First-principles data

| Compound | Functional | Remark | E$_{c}$ − E$_{F}$ at the interface [eV] | E$_{F}$ − E$_{v}$ at the interface [eV] |
|---|---|---|---|---|
| 3C-Ag(111) on top of tetragonal SrWO$_{4}$(112) | r2SCAN+rVV10 with HSE06 band edges | this method failed a lab check: a barrier's change between two metals on one substrate | 1.59 | 4.36 |
| Cu(110)–TiS$_{3}$ monolayer interface | r2SCAN+rVV10 with HSE06 band edges | the sheet didn't stay whole; this method failed a lab check: a barrier's change between two contacts, against spectra | 0.481 | 0.634 |
| InAlP$_{2}$(110) with a Pb overlayer | r2SCAN with HSE06 band edges | this method failed a lab check: a barrier's change between two contacts on one III–V crystal; this method failed a lab check: a barrier's change between two nitrides or other such compounds on Si or Ge | 1.29 | 0.947 |
| 3C-Ag(100) on top of cubic SiC$_{2}$N$_{4}$(100) | r2SCAN+rVV10 with HSE06 band edges | this method failed a lab check: a barrier's change between two metals on one substrate | 3.34 | 2.22 |